Simulation summary

Rb$_5$PdO$_2$Te (P4/mmm) / HSE06 with independent particles, at long wavelengths / long-wave birefringence by independent particles on HSE06's bands 0.103 / long-wave refractive index by independent particles on HSE06's bands 1.89
manganese(II) selenate (MnSeO$_4$) (Cmcm) / HSE06 with independent particles, at long wavelengths / long-wave birefringence by independent particles on HSE06's bands 0.017 / long-wave refractive index by independent particles on HSE06's bands 1.74
CuAlGeSiAs$_4$ (Pc) / HSE06 with independent particles, at long wavelengths / long-wave birefringence by independent particles on HSE06's bands 0.111 / long-wave refractive index by independent particles on HSE06's bands 3.26